DFT results

AlCl3 (aluminum chloride) in C2/m, (021) surface / r2SCAN+rVV10 / E_surf 0.23 J/m²
(121)-oriented CsZnGaF6 surface in Imma / r²SCAN / E_surf 0.56 J/m²
(10-17)-oriented Hf2VIr3 surface in R-3m / r²SCAN / E_surf 2.66 J/m²
(001)-oriented UNiAs2 surface in P4/nmm / r²SCAN / E_surf 1.04 J/m²
(010)-oriented CdAl4P4Se surface in Cm / r²SCAN / E_surf 0.87 J/m²
Li3Zn2SbO6 in C2/m, (10-1) surface / r²SCAN / E_surf 0.92 J/m²
(11-20)-oriented Hf3Ti2Al3 surface in R-3m / r²SCAN / E_surf 1.88 J/m²
(010)-oriented TiW4 surface in C2/m / r²SCAN / E_surf 3.18 J/m²